When the reaction Ru(tmm)(CO)3 → Ru(tmm)(CO)2* + CO (Ru(tmm)(CO)3 = tricarbonyl(trimethylenemethane)ruthenium) at a full inhibitor layer of acetylacetone (enol) (bound by Hacac + NH2* → C5H7O2* + NH3; 3.4 per nm²), less one molecule per cell, on a-Si3N4 with 4.3 NH2/nm² and 4.3 NH/nm² (at a gas pressure of 10 Pa, in a 1.16 nm² simulation cell) is calculated with transition-state theory on rev-vdW-DF2//r2SCAN+rVV10 (remark: not checked against measurements; from a constrained structure, not a true saddle; its edge-sharing tetrahedra may be unusually reactive; one patch of a glass that a learned potential made; the slab has a lower form; with estimated vibrations), the log10 of the rate constant from the adsorbed state in s⁻¹ at 250 °C is -4.8.
We ran r2SCAN on an O atom (bonded to 1 In and 3 Zn; 3.49 Å from the defect) at interstitial H (charge -1; as a hydroxyl; nearest metals Zn at 2.4 Å, Zn at 2.4 Å, Zn at 2.5 Å, In at 2.7 Å and Ga at 2.8 Å) in InGaZnO4 with an amorphous structure (remark: not checked against measurements; a learned potential made the glass; metals trap two of the electrons, and in HSE06 such forms are almost never as stable as charge +1; includes a lasting rearrangement of the glass; without the cell's charged background, about 0.2 eV higher per unit of positive charge; with the core hole its sign may differ) and found that its initial-state contribution to the O 1s binding energy shift from the average over O atoms in the defect-free film is -0.10 eV and its ΔE_B(O 1s, initial state) with respect to the same site in the defect-free cell is -0.20 eV.
When wurtzite ZnO with Mn on 8.33% of the cation sites (stress-free, one quasi-random Zn44Mn4O48 cell) is calculated with HSE06 (remark: the same calculation in r2SCAN+rVV10 missed its lab check), the high-frequency dielectric constant perpendicular to the c axis is 3.75 and the extraordinary component of the high-frequency dielectric tensor, E ∥ c is 3.81.
We ran r2SCAN+rVV10 on B-doped rocksalt AlN with 6.25% of the cation sites substituted (unstressed, disorder represented by a single Al45B3N48 quasirandom cell) and found that its cell volume per cation is 16.46 Å³.
We ran optB88-vdW//r2SCAN+rVV10 on the reaction Ru(tmm)(CO)3 → Ru(tmm)(CO)2* + CO* (Ru(tmm)(CO)3 = tricarbonyl(trimethylenemethane)ruthenium) at a full inhibitor layer of butylphosphonic acid (bound by BuPO3H2 → PC4H10O3* + H*; 3.8 per nm²), less one molecule per cell, on clean (001) surface of C54-type TiSi2 (A = 1.57 nm² per cell) (remark: not checked against measurements; a surface atom is drawn up, over an unknown barrier; from a constrained structure, not a true saddle; the slab has a lower form) and found that its ΔE‡ relative to the separated reactants is 0.75 eV, its E_a from the adsorbed state is 1.76 eV and its inhibitor-induced shift in transition-state energy (inhibited minus uninhibited surface, each at its best site) is 2.93 eV.
When the gas-phase reaction MoCpEt(CO)3 → MoEt(CO)3 + Cp is calculated with a collision-limit estimate on ωB97M(2)//PBE0-D3(BJ) (remark: not checked against measurements), the upper limit of log10 k∞ (k∞ in s⁻¹) at 200 °C is -25.3, the upper limit of log10 k∞ (k∞ in s⁻¹) at 300 °C is -17.2 and the upper limit of log10 k∞ (k∞ in s⁻¹) at 400 °C is -11.5.
We ran r2SCAN on r2SCAN+rVV10 geometries on a freestanding Hf0.5Zr0.5O2 membrane with (001) faces and 2 cation layers, derived from the polar oIII polymorph (Pca2_1) (polar axis c, Hf and Zr in alternate planes, 1×2 cell, with 1 × (O²⁻ added on the positive face and O²⁻ taken off on the negative face) per 53 Å² cell, faces named by its polarization as cut) (remark: not checked against measurements; the film left that phase as it relaxed, and what it became depends on the search; rough, as the bare film leaves this phase) and found that its energy of the modified slab minus that of the bare slab, per pair of charges added to the faces is -1.006 eV.
When a complex of an O interstitial and the H interstitial (O_i–H_i) in alpha-quartz silicon(IV) oxide (charge 0, spin 1/2, about C1 symmetry, nucleus: Si with 4 O at 1.59 to 1.63 Å, 3.14 Å from the atom with the most spin) is calculated with DD-PBE0 on HSE06 geometries (remark: the isotropic part lacks core polarization), the A_iso(²⁹Si) is 1.94 MHz and the silicon-29 dipolar hyperfine coupling constant (A∥ − A_iso)/2 is 0.32 MHz.
We ran HSE06 on the W interstitial (W_i) in zincblende GeSi (alloy with ordered site occupancies, energetically preferred defect structure taken separately for each charge) (remark: not checked against measurements) and found that its ΔE^f (q = 0, hydrostatic, ΔV/V_0 = -1.5%) is 37 meV, its ΔE^f (q = 0, hydrostatic, ΔV/V_0 = +1.5%) is -33 meV, its formation energy shift for q = 0 under -2% in-plane biaxial strain on (001), energetically preferred orientation is 69 meV, its formation energy shift for q = 0 under +2% in-plane biaxial strain on (001), energetically preferred orientation is -51 meV, its E_form(ε = -1%) − E_form(ε = 0), uniaxial σ ∥ [110], q = 0, lowest-energy orientation is 12 meV and its E_form(ε = +1%) − E_form(ε = 0), uniaxial σ ∥ [110], q = 0, lowest-energy orientation is -16 meV.
We ran PBEsol on rescaled r2SCAN geometries on cleavage on the (100) plane of ZrN (space group Fm-3m) (cut between atomic planes 2.29 Å apart, with Zr and N outermost on both sides) (remark: not checked against measurements) and found that its relaxed W_sep (1×1 cell, total for the two surfaces) is 3.26 J m-2, its ideal work of separation W_sep to create two unrelaxed surfaces is 3.72 J m-2 and its maximum traction under rigid separation (estimated at the r2SCAN peak-traction opening) is 30.9 GPa.
We ran optB88-vdW//rev-vdW-DF2 on the reaction MoCl5* + H* → MoCl4* + HCl* on Si-terminated tetragonal MoSi2(112) (remark: the same calculation in rev-vdW-DF2 missed its lab check; only an estimate, as no saddle converged) and found that its ΔE‡ from the separately adsorbed reactants is 1.83 eV.
When gaseous HfOF2⁻ (doublet, anion of: difluorooxohafnium) is calculated with ωB97X-D3(BJ), the r(Hf-O) is 1.794 Å, the distance from the hafnium centre to a ligand fluorine atom is 1.983 Å, the θ_F-Hf-F is 112 degrees and the θ(F–Hf–O) is 112 degrees.
We ran LAK + Boltzmann transport with a constant mean free path on trigonal Br2La2P (space group P-3m1, trigonal) (relaxed using the r2SCAN functional) (remark: the same calculation in r2SCAN missed its lab check; without dispersion, so weakly bound layers or chains may lie too far apart; so anisotropic that a polycrystal's value can lie far from the mean; numerically unsure, as it hardly conducts in one direction) and found that its normal Hall coefficient at 295 K (low field along a, negative for n-type conduction) is -4.65 ×10⁻¹⁰ m³/C, its ordinary weak-field Hall coefficient at 295 K with the field along the c axis (negative for electron-like carriers) is -9.08 ×10⁻¹⁰ m³/C and its ordinary R_H at 295 K (low-field limit, directional average, negative if electron-like) is -6.12 ×10⁻¹⁰ m³/C.
When interstitial Cu at the Σ13 (510)[001] symmetric tilt grain boundary in diamond-cubic Si (charge state q = +1, one solute per 1.51 nm² of boundary) is calculated with r2SCAN (remark: not checked against measurements; no finite-size charge correction), the segregation energy from interstitial solution in bulk silicon to the energetically most favourable site (negative if bound) is -0.50 eV.
We ran HSE06 on r2SCAN geometries on ZnO (P63mc) with Sr on 6.25% of the Zn sites (2.6×10²¹ cm⁻³) (periodic array of neutral dopants, at the undoped r2SCAN lattice, no spin-orbit coupling) (remark: not checked against measurements) and found that its impurity scattering potential for electrons (rms matrix element times cell volume) at q = 0.60 Å⁻¹ and 1.05 eV from the conduction band edge is 67 eV Å³.
When a 6-atom Ru cluster on the bare m-ZrO2(-111) surface (most stable flat-lying geometry) is calculated with r2SCAN+rVV10 (remark: the flat form isn't level), the r_min(Ru-Ru) within the cluster is 2.25 Å, the shortest distance to a surface O atom is 2.02 Å, the Bader charge transfer from the cluster to the support (positive when the cluster loses electrons) is 0.46 e, the total Hirshfeld spin moment of the cluster is 1.8 μB and the cluster–substrate binding energy excluding the relaxation of the detached cluster (positive = bound) is 7.76 eV.
We ran PBE0-D3(BJ)//ωB97X-D3(BJ) on gaseous EtOH (name: ethanol) and found that its vertical IP is 10.46 eV and its adiabatic ionization potential is 10.06 eV.
When I2 on Si-terminated tetragonal WSi2(112) is calculated with optB88-vdW//rev-vdW-DF2 (remark: the same calculation in rev-vdW-DF2 missed its lab check; some starts fell apart, so it may be short-lived), the adsorption energy, with more negative values meaning stronger binding is -1.27 eV and the formation energy referenced to gas-phase HI and H2 is -1.32 eV.
We ran r2SCAN on ZnO (space group P63mc) (wurtzite structure, in tension along [10-10], other stresses relaxed) and found that its bond distance r_Zn–O (bond with the largest elongation, ε_tensile = 12.5%) is 2.021 Å, its bond distance r_Zn–O (bond with the largest elongation, ε_tensile = 13.8%) is 2.027 Å, its bond distance r_Zn–O (bond with the largest elongation, ε_tensile = 14.5%) is 2.031 Å and its bond distance r_Zn–O (bond with the largest elongation, ε_tensile = 15%) is 2.033 Å.
We ran r2SCAN-D4//ωB97X-D3(BJ) on the gas-phase abstraction Pt(MeCp)(CH3)3 + NH2 → Pt(cyclo[C(CH2)CHCHCHCH])(CH3)3 + NH3 (remark: the same calculation in ωB97M-V missed its lab check on transition metals' reaction enthalpies) and found that its molar reaction enthalpy Δ_rH at T = 298 K is -69.3 kJ mol⁻¹.
We ran PBEsol ΔSCF on r2SCAN+rVV10 geometries on a surface Mo atom (bonded to 10 Mo, and to O of the adsorbate; level with the adsorbate-free surface's top heavy atom; one of 3 alike) beside intact adsorbed EtCOOH on pristine Mo(110) (adsorbate coverage of 0.89 per nm²) (remark: its lab check passed, but had no case like this) and found that its Mo 3d5/2 BE (vs. E_F, one-point calibration to experiment) is 227.84 eV and its Mo 3d5/2 core-level shift with respect to the substrate line is -0.05 eV.
When cubic ruthenium monoaluminide (space group Pm-3m, cubic) (stretched along [110], otherwise unconstrained) is calculated with r2SCAN (remark: run without spin, though a magnetic state lies lower at the highest stress; past the first instability in r2SCAN), the stored elastic energy at 17.5% elongation is 283.6 meV atom⁻¹, the stored elastic energy at 20% elongation is 353.7 meV atom⁻¹, the stored elastic energy at 22.5% elongation is 426.6 meV atom⁻¹, the stored elastic energy at 25% elongation is 500.9 meV atom⁻¹, the stored elastic energy at 27.5% elongation is 575.4 meV atom⁻¹ and the stored elastic energy at 30% elongation is 649.3 meV atom⁻¹.
When Zn and Ti co-doped wurtzite AlN (16.7% and 16.7% of cation sites, respectively) ((0001)-oriented film at -3% biaxial strain, single Al32Zn8Ti8N48 special quasirandom structure) is calculated with r2SCAN+rVV10, the cell volume per cation is 20.98 Å³, the c/a axial ratio is 1.676, the average internal parameter u is 0.3729 and the mean in-plane stress (tensile positive) is -12.8 GPa.
We ran CCSD(T)//ωB97X-D3(BJ) on the reaction TeH(SiH3)(g) + e⁻ → Te(SiH3)⁺(g) + H⁻(g) + e⁻ (remark: not checked against measurements) and found that its 0 K thermochemical limit for the reaction is 10.49 eV.